DFT results

Q: What does DFT (LDA) give for the (10-10) surface of Al3AsSb2 in P63mc (3.7 Å film)?
A: The E$_{vac}$ − E$_{CBM}$ is 3.83 eV.

Task: estimate the WC result for a (100) slab of MgPbSe$_{2}$ in C2/m, no. 12 (10.1 Å film) (remark: doubtful: it includes the strain energy of another functional's geometry).
Answer: surface formation energy 0.79 J m⁻²

Task: estimate the AM05 result for HfZrTi2Pd4Cu4Al4 in I-42m.
Answer: average DOS within approximately ±0.4 eV of the Fermi level 0.447 states/eV per atom and mixing energy relative to HfTiPd$_{2}$Cu$_{2}$Al$_{2}$ and ZrTiPd$_{2}$Cu$_{2}$Al$_{2}$ in the P$\bar{4}$m2 structure 0.018 meV atom⁻¹

Task: estimate the DFT-PBEsol result for a (110) slab of Sc$_{3}$PdAg$_{2}$ in P4/mmm, no. 123 (9.4 Å film).
Answer: surface formation energy 1.29 J m⁻²

Q: What does hybrid DFT (HSE06) give for the (010) surface of La3Co2Ga3 in C2/m (10.9 Å film) (remark: doubtful: it includes the strain energy of another functional's geometry)?
A: The surface formation energy is 1.32 J m⁻².

Q: What does SevenNet-0 (machine-learned potential) give for CaIrAl5Ga in P4mm?
A: The B$_{0}$ is 82 GPa.

Task: estimate the HISS result for the (100) surface of TaNiP in Pnma (6.0 Å film) (remark: doubtful: it includes the strain energy of another functional's geometry).
Answer: surface formation energy 2.85 J m⁻²

Task: estimate the DFT-PBEsol result for Pb$_{6}$S$_{2}$TeSe$_{3}$ in Cm, no. 8.
Answer: mean Te–neighbor distance (6 nearest neighbors) 3.165 Å and mean Se–neighbor distance (6 nearest neighbors) 3.058 Å

Q: What does PET-OMat-S (machine-learned potential) give for Ru6Co6Cu3Ni in Fmm2?
A: The mean atomic volume is 12.3 Å^3/atom.

Task: estimate the HSE06+D3(BJ) result for a 2D sheet of 1T-tantalum carbosulfide (1 layer).
Answer: average DOS within approximately ±0.2 eV of the Fermi level 0.211 states/eV per atom

Task: estimate the hybrid DFT (HSE06) result for a (11$\bar{2}$0) slab of CoCuAl$_{3}$ in R3m, no. 160 (8.2 Å film).
Answer: average DOS within approximately ±0.2 eV of the Fermi level 0.258 states/eV per atom, spin polarisation of the electronic states near the Fermi level 10.25 % and largest single-site spin moment (m$_{max}$) 1.887 Bohr magnetons

Task: estimate the DFT-PBEsol result for a (001) slab of MnSe$_{2}$O$_{5}$ in C2/c, no. 15 (7.6 Å film).
Answer: calculated band gap 1.07 eV

Q: What does DFT (r2SCAN) give for a (100) slab of Nb$_{8}$W$_{2}$Mo in C2/m, no. 12 (11.5 Å film)?
A: The average DOS within approximately ±0.2 eV of the Fermi level is 0.915 states/eV per atom.

Task: estimate the SCAN+rVV10 result for strontium tungstate in C2/c, no. 15.
Answer: calculated maximum bandgap in the neighbourhood of the Fermi energy 4.811 eV and calculated ε(lowest unoccupied) − ε(highest occupied) 4.811 eV

Q: What does DFT-PBEsol give for Hf substituting for Ti in Ti2MoGe6 in C222 (1 in 8)?
A: The energy of substitution is 0.12 eV.

Task: estimate the MACE-MPA-0 (machine-learned potential) result for a neutral Ti vacancy in MgTiCu$_{4}$ in P4/mmm, no. 123 (24-atom cell, from the pure elements).
Answer: defect formation energy 1.86 eV

Q: What does DFT (r2SCAN) give for a Ti atom occupying a Sb lattice site in Na$_{2}$BiSbTe$_{4}$ in P2/m, no. 10 (1 in 4)?
A: The a-axis length is 7.651 Å, the lattice constant b is 4.421 Å, the unit-cell edge length c is 7.969 Å, the average bond length at the dopant site (6 nearest neighbors) is 2.905 Å and the relative change in volume per atom is -1.537 %.

Q: What does hybrid DFT (HSE06) give for Ti$_{3}$MoRu$_{2}$ in P4/mmm, no. 123?
A: The calculated band gap is 0.00 eV.

Q: What does SOGGA give for a neutral H interstitial in Hf2ZrCo4Si4 in Immm (33-atom cell)?
A: The average DOS within approximately ±0.4 eV of the Fermi level is 0.636 states/eV per atom.

Q: What does DFT (r2SCAN) give for Sc3Rh2Pt in P4/mmm (remark: doubtful)?
A: The average DOS within approximately ±0.2 eV of the Fermi level is 0.422 states/eV per atom.

Task: estimate the hybrid DFT (HSE06) result for the (101) surface of Ti4IrRh in P4/mmm (11.6 Å film).
Answer: workfunction 3.33 eV

Q: What does rev-vdW-DF2 give for Sn$_{3}$Ge$_{5}$Se$_{8}$ in Cm, no. 8?
A: The electron band mass is 0.22 m_0.

Q: What does DFT-PBEsol give for a (100) slab of Ag$_{8}$In in I4/mmm, no. 139 (8.7 Å film)?
A: The surface formation energy is 1.14 J m⁻².

Q: What does DFT (r2SCAN) give for Al4GaNP4 in Imm2?
A: The E$_{f}$ is -0.70 eV/atom.